Computed values

H interstitial in amorphous In-Mg-O (In:Mg = 5:1) was studied in DD-PBE0 (remark: a learned potential made the glass; not checked against measurements; some of its traps are shallow in r2SCAN, and may ionise in a larger cell), where its spread (σ) between samples of the ε(+1/-1) level, each charge at its own most stable site equals 0.13 eV.

Within RPBE, Mg ad-cluster of 5 atoms on Ir(111) (unreacted with the surface) (remark: the same calculation in r2SCAN+rVV10 missed its lab check) is found to have an energy of the heaped or upright form relative to the flat-lying form of 0.98 eV.